Computed values

Crystal & Symmetry & Method & Isotropic shear modulus μ (Hill approximation) [GPa] & Modulus of elasticity (Hill average) [GPa] & max. Γ phonon freq. (computed cell) [cm^-1] & Energy relative to the composition-weighted average of TaMnCoGa and TaMnCoAl in their F4̄3m forms [meV/atom] & ν_VRH & Aggregate compressional wave velocity VP [km s⁻¹] \\
\hline
orthorhombic Ta₃Mn₃Co₃Al₂Ga & Imm2 & MACE-MPA-0 (machine-learned potential) & 96.35 & 251.0 & 341.5 & 1.751 & 0.303 & 5.672 \\